formula & space group & case & theory & remark & result \\
\hline
O vacancy capturing one H in amorphous In-Zn-O (In:Zn = 1:3) & - & averaged over 3 sites surrounded by 4 Zn & DFT-HSE06 & a learned potential made the glass; not checked against measurements; leaves out levels buried in the valence band; some of its traps are shallow in r2SCAN, and may ionise in a larger cell & occupied KS defect level relative to the CBM, charge state -1 -0.76 eV \\
dissociation of adsorbed SiH$_{3}$Br into SiH$_{2}$Br* and H* on Si-terminated Mo$_{3}$Si(110) & - & - & harmonic transition-state theory on optB88-vdW//rev-vdW-DF2 & the same calculation in rev-vdW-DF2 missed its lab check on barriers; it probably has a faster way to split & log10 k$_{fwd}$ (s⁻¹) at 200 °C 10.7; log10 k$_{fwd}$ (s⁻¹) at 300 °C 11.2; log10 k$_{fwd}$ (s⁻¹) at 400 °C 11.5; base-10 logarithm of the reactive sticking coefficient at 300 °C 0.0 \\
pyrite-type silicon diphosphide & - & - & RPBE//rev-vdW-DF2 & not checked against measurements & enthalpy of formation at 298 K from solid Si and black phosphorus (harmonic approximation) -0.115 eV atom⁻¹ \\
Mg/Hf co-substituted wurtzite Al$_{0.67}$Sc$_{0.33}$N with cation-site fractions of 2.08% Mg and 2.08% Hf & - & unstressed, disorder represented by a single Al$_{30}$Sc$_{16}$HfMgN$_{48}$ quasirandom cell & DFT-r2SCAN & - & √(C$_{33}$^D/ρ) 8.49 km/s \\
amorphous indium gallium zinc oxide with an atomic ratio of In:Ga:Zn = 2:1:1 & - & In atom (with a share of the trapped electrons; neighbours O at 2.06, 2.08 and 2.18 Å; nearest metal In at 2.81 Å; 1.26 Å from the defect) at an O vacancy (charge 0; the missing O was bonded to 2 In and 2 Zn; nearest metals In at 1.3 Å, In at 1.8 Å, Zn at 2.3 Å, Zn at 2.7 Å and Ga at 3.5 Å) & DFT-r2SCAN & such values missed their lab check, which had only other elements; a learned potential made the glass; includes a lasting rearrangement of the glass; the sign means little, as η is near 1 & C_Q (e²qQ/h) of ¹¹⁵In 254 MHz; EFG asymmetry parameter η 0.94 \\
an isolated pair of neutral Mn and Co atoms & - & lowest electronic state found, classical scattering by the repulsive part of the potential, by centre-of-mass energy & scalar-relativistic PBE0 & not checked against measurements & momentum-transfer cross section at 100 eV 2.94 Å²; momentum-transfer cross section at 300 eV 1.85 Å²; momentum-transfer cross section at 1000 eV 1.02 Å²; momentum-transfer cross section at 3000 eV 0.540 Å² \\
Cu(111) (clean) vs. a-SiO$_{2}$ (4.1 OH nm⁻²) & - & initial uptake of tetraisopropoxohafnium after the inhibitor butanethiol (100 Pa; a full layer wherever it stays), precursor pressure at the surface 10 Pa & transition-state theory on optB88-vdW//r²SCAN+rVV10 (no better than guessing on published processes) & r2SCAN+rVV10 missed its lab check on sticking probabilities; first steps on ideal surfaces, not a film's selectivity; one patch of a glass that a learned potential made; the limits are for a further step that takes 1 s or no time; the slab has a lower form; this approach missed its lab check on selectivity; uptake on Cu(111) is rough & lower bound on log10(r$_{uptake}$ on Cu(111) / r$_{uptake}$ on SiO$_{2}$) at 150 °C -36.9; lower bound on log10(r$_{uptake}$ on Cu(111) / r$_{uptake}$ on SiO$_{2}$) at 250 °C -31.4; log10(uptake rate on Cu(111) / uptake rate on SiO$_{2}$) at 150 °C, upper limit -25.7; log10(uptake rate on Cu(111) / uptake rate on SiO$_{2}$) at 250 °C, upper limit -22.3 \\
HMe-amd adsorbed on Al/Ir-terminated IrAl(110) & - & HMe-amd: N,N'-dimethylacetamidine & r²SCAN+rVV10//rev-vdW-DF2 & the same calculation in rev-vdW-DF2 missed its lab check on binding energies & adsorption Gibbs free energy ΔG$_{ads}$(T, p) at T = 200 °C and p = 10 Pa, harmonic approximation -0.23 eV; adsorption Gibbs free energy ΔG$_{ads}$(T, p) at T = 300 °C and p = 10 Pa, harmonic approximation 0.10 eV; adsorption Gibbs free energy ΔG$_{ads}$(T, p) at T = 400 °C and p = 10 Pa, harmonic approximation 0.42 eV \\
Si(100)-(2×1), with one OH and one H on each dimer, and every OH on the same side of the row & - & C atom (in C7H6O; bonded to 3 C) of reacted benzaldehyde (inserted into a surface Si-Si bond), coverage 0.85 per nm² & PBEsol ΔSCF on r²SCAN+rVV10 geometries & its lab check passed, but had no case like this; other products may be lower & C 1s binding energy (referenced to the vacuum level of the adsorbate-free surface, calibrated to one measured line) 289.17 eV \\
polar Pca2₁ phase of Hf$_{0.5}$Zr$_{0.5}$O$_{2}$ with 6.25 cat.% Gd and compensating vacancies on 1.56% of O sites & - & uniform cation-plane-crossing switching path through Pbcm (oxygen crosses), (111) film, ε$_{biax}$ = +1%, one quasirandom Hf$_{15}$Zr$_{15}$Gd$_{2}$O$_{63}$ cell & r²SCAN+rVV10 & - & mean anion shift relative to the cation sublattice 0.725 angstrom; Z* of an anion averaged over its travel -2.02 e \\
reaction CHCCHCCCH* + O* → CHCCCHCC* + OH* on the Ru(10-11) surface & - & - & harmonic transition-state theory on rev-vdW-DF2 & this method missed its lab check on barriers & log10 of the forward rate constant in site⁻¹ s⁻¹ at 200 °C and unit coverages -2.8; log10 of the forward rate constant in site⁻¹ s⁻¹ at 300 °C and unit coverages 0.0; log10 of the forward rate constant in site⁻¹ s⁻¹ at 400 °C and unit coverages 2.0; log10 of the reverse reaction rate per site in s⁻¹ at unit coverages and 300 °C 3.9 \\
adsorbate-free CoSi$_{2}$(111) cut to expose an intact Si-Co-Si sandwich layer & - & Si atom (bonded to 3 H and N; one of 3 alike) of intact adsorbed trisilylamine, at a coverage of 0.91/nm² & r²SCAN on r²SCAN+rVV10 geometries & at best metastable, as a reacted form is lower & ground-state q$_{Bader}$(Si) 2.68 e; q$_{Bader}$(Si) with the core hole (hole charge included) 1.79 e; screening electrons gained by the adsorbate with the core hole (Bader count, which overstates charge transfer) 0.54 \\
a-GaZnO (Ga:Zn = 1:1) & - & Ga atom (bonded to 4 O at 1.82 to 1.93 Å), defect-free, melt-quenched sample 1 & r²SCAN with semicore states & such values missed their lab check; a learned potential made the glass & C_Q (e²qQ/h) of ⁷¹Ga -25.1 MHz \\
Hf$_{0.25}$Zr$_{0.75}$O$_{2}$, tetragonal, S.G. P42/nmc, 3.12% of cation sites occupied by Ce & - & unstressed, disorder represented by a single Zr$_{24}$Hf$_{7}$CeO$_{64}$ quasirandom cell & r²SCAN+rVV10 & - & shortest axis of the pseudocubic unit cell 5.085 angstrom; intermediate-length cell edge in the pseudocubic setting 5.085 angstrom; longest pseudocubic lattice parameter 5.204 angstrom \\
SiHCl$_{3}$/Cl/Si$_{0.5}$Ge$_{0.5}$(100)-(2×1) with 1 ML Cl, i.e. one Cl per surface dimer atom & - & molecular adsorbate, areal density 0.82 nm⁻² & rev-vdW-DF2//r²SCAN+rVV10 & not checked against measurements; one random arrangement of the alloy & E$_{slab}$+ads − E$_{slab}$ − E$_{ads}$,free -0.25 eV \\
Zn(C2H5)(acac) adsorbed on Ni(111) & - & acac: acetylacetonate & detailed balance with unit sticking on rev-vdW-DF2 & this method missed its lab check on binding energies; some starts fell apart, so it may be short-lived & log₁₀ of the desorption rate coefficient in s⁻¹ at 200 °C -1.4; log₁₀ of the desorption rate coefficient in s⁻¹ at 300 °C 2.2; log₁₀ of the desorption rate coefficient in s⁻¹ at 400 °C 4.7 \\
H atom loss from gas-phase AlHI$_{2}$⁻ to give AlI$_{2}$⁻ & - & - & ωB97M-V//ωB97X-D3(BJ) & not checked against measurements & dissociation energy D_0 1.93 eV \\
hydroxylated (-111)-oriented monoclinic HfO$_{2}$ surface with 2.3 × 10¹⁴ terminal and 2.3 × 10¹⁴ bridging OH per cm² & - & band of the O-C stretch of C bonded to Mo and O (the lower in wavenumber of 2 such; one mode per cell) at the reacting site after the step Mo(CO)6 → Mo(CO)5* + CO, cell area 1.3 nm² & DFT-PBEsol & not checked against measurements; the product may have lower forms & infrared intensity per cell for polarization perpendicular to the surface 7.9 km/mol \\
clean Si(001)-2×1, with one Sb atom in the nearest like top site that isn't bonded to the site & - & reaction PH3(g) → PH2* + H* (dissociative adsorption) at the two atoms of one dimer (bare Si and bare Si), 2.36 nm² cell & r²SCAN+rVV10 & - & P-Si internuclear distance across the new bond in the optimized product structure 2.27 angstrom; H-Si internuclear distance across the new bond in the optimized product structure 1.49 angstrom \\
gas-phase reaction WCl5 + Si(NH2)4 → W(NH2)Cl4 + SiCl(NH2)3 & - & second reactant: a molecular model of an amino group; surface modeled: silicon nitride & r²SCAN-D4//ωB97X-D3(BJ) & not checked against measurements; strong spin-orbit coupling is left out & molar reaction enthalpy Δ$_{r}$H at T = 298 K -63.8 kJ/mol \\
clean NiSi(010) slab (Miller indices referred to the Pnma cell with b shortest) & - & Mo atom (bonded to 2 O and 2 Cl, and to 2 Si and 2 Ni of the surface) of intact adsorbed MoO2Cl2, at a coverage of 0.89/nm² & RPBE ΔSCF on r²SCAN+rVV10 geometries & its lab check passed, but had no case like this; the thin slab distorts; the surface is metastable, as it has a lower form; its calibration, in a metal, may not carry over; less sure for a transition metal in a compound & Mo 3d5/2 XPS peak position on a Fermi-referenced binding-energy scale calibrated with one measured line 228.72 eV \\
amorphous SiO$_{2}$ with 4.1×10¹⁴ OH/cm² & - & reaction O-H* + HfCp(NMe2)3 → O-Hf(C5H5)(NMe2)2* + HNMe2 (HfCp(NMe2)3 = (cyclopentadienyl)tris(dimethylamido)hafnium) at a full inhibitor layer of bis(dimethylamino)dimethylsilane (bound by SiMe2(NMe2)2 + H* → SiC4H12N* + C2H7N; 2.1 per nm²), lateral cell area 1.45 nm², under 10 Pa of gas & transition-state theory on HSE06-D3(BJ)//r²SCAN+rVV10 & not checked against measurements; an unconfirmed saddle; includes a rearrangement of the surface; one patch of a glass that a learned potential made; the slab has a lower form; with estimated vibrations & log10 of the rate constant of the reverse reaction in s⁻¹ at 250 °C 6.0 \\
PtSi (platinum silicide) & Pnma & - & PBEsol on rescaled r²SCAN geometries & not checked against measurements & bulk Sharvin conductance per unit area in the [100] direction at 300 K 0.450 ×10¹⁵ S/m² \\
S interstitial at the asymmetric Σ75 (3 -4 0)/(2 -11 10) grain boundary in bcc Mo (52.2°) & - & site no. 13 of 93 in order of increasing energy from a machine-learning potential, 0.67 solutes per nm² & LAK + Landauer transport & the same calculation in r2SCAN missed its lab check on pure metals' clean boundaries & solute-induced increase in specific grain boundary resistance 0.028 fΩ m²; ASR (area-specific resistance) 1.03 fΩ m²; average probability that an electron coming from the (3 -4 0) grain is reflected 54.2 %; average probability that an electron coming from the (2 -11 10) grain is reflected 53.5 %; ballistic Landauer conductance per unit area 0.5245 ×10¹⁵ S/m² \\
[001] symmetric tilt GB Σ25(430) of body-centred cubic W & - & - & RPBE & not checked against measurements & work of separation 4.75 J/m^2 \\
clean Rh(111) surface & - & C atom (bonded to 3 H and Al) of intact adsorbed AlMe2Cl, at a coverage of 1.01/nm² & r²SCAN ΔSCF on r²SCAN+rVV10 geometries & not checked against measurements; partly dissociated, with a bond stretched by over 18%; at best metastable, as a reacted form is lower & C 1s binding energy plus the adsorbate-free surface's work function, minus the 1s binding energy of C bonded to 3 H and Al in gaseous AlMe2Cl -1.78 eV; initial-state part of the C 1s shift (relative to C bonded to 3 H and Al in gaseous AlMe2Cl, after adding the adsorbate-free surface's work function) 0.21 eV; final-state (screening) part of the C 1s shift (relative to C bonded to 3 H and Al in gaseous AlMe2Cl, after adding the adsorbate-free surface's work function) -1.99 eV \\
Ga$_{4}$Ti$_{2}$Zr & I4/mmm & DFT-r2SCAN optimised crystal structure & HSE06 + Boltzmann transport with a constant relaxation time & the same calculation in r2SCAN missed its lab check on Hall coefficients for a constant mean free path; so anisotropic that a polycrystal's value can lie far from the mean & ordinary low-field Hall coefficient R$_{H}$ for B ∥ a at 295 K (negative for electrons) 3.10 ×10⁻¹⁰ m³/C; normal Hall coefficient at 295 K in a weak magnetic field parallel to c (negative for n-type conduction) 5.30 ×10⁻¹⁰ m³/C; low-field ordinary Hall constant at 295 K, averaged over field directions (positive if hole-like) 3.83 ×10⁻¹⁰ m³/C \\
dissociative electron ionisation of an isolated TeO$_{2}$Cl molecule giving neutral TeOCl, O⁺ and 2 outgoing electrons & - & - & B2GP-PLYP-D3(BJ)//ωB97X-D3(BJ) & not checked against measurements & 0 K thermochemical threshold energy 15.88 eV \\
gaseous SiClBr2 & - & name: dibromochlorosilyl radical & PBE0-D3(BJ)//ωB97X-D3(BJ) & - & adiabatic IP 7.76 eV \\
gas-phase dissociative electron attachment e⁻ + ZrF4(NHMe2) → ZrF3(NHMe2)⁻ + F & - & - & ωB97M-V//ωB97X-D3(BJ) & not checked against measurements & 0 K thermochemical threshold energy 6.42 eV \\
aniline adsorbed on bare hexagonal La2O3(0001) & - & molecular adsorbate, areal density 0.83 nm⁻² & r²SCAN+rVV10 & - & shortest bond from adsorbate C to surface La 3.16 angstrom; shortest bond from adsorbate N to surface La 2.97 angstrom; closest H···O hydrogen-bonding contact, adsorbate N-H as donor 2.15 angstrom; largest-magnitude change in C-N bond length on adsorption (signed) -0.014 angstrom; largest-magnitude change in N-H bond length on adsorption (signed) 0.010 angstrom \\
InGaZnO4 & P2/m & Mn on Ga's site, Ga and Zn ordered in rows, charge +1, spin 3/2, about Cs symmetry, nucleus: Ga with 4 O at 1.88 to 1.90 Å, 3.15 Å from the atom with the most spin & PBEsol on HSE06 geometries & the isotropic part lacks core polarization & ⁶⁹Ga isotropic hyperfine coupling 20.7 MHz; dipolar hyperfine coupling T(⁶⁹Ga) (A∥ = A$_{iso}$ + 2T) 1.24 MHz \\